Calculations on single Ti atom on S-deficient freestanding monolayer 1T-TiS2, one S atom removed from the top surface with rev-vdW-DF2 on r2SCAN+rVV10 geometries (remark: the same calculation in r2SCAN+rVV10 missed its lab check) yield a transition-state energy for penetration relative to the free atom of -4.05 eV and an energy at the through-sheet saddle point with respect to an adatom on the defect-free sheet of 1.89 eV. Calculations on an In atom (bonded to 6 O at 2.06 to 2.48 Å) in amorphous In-Ga oxide (In:Ga = 3:1) (defect-free, quenched sample 4) with LAK on r2SCAN geometries (remark: such values missed their lab check, which had only other elements; a learned potential made the glass) yield a C_Q(¹¹⁵In) of -225 MHz.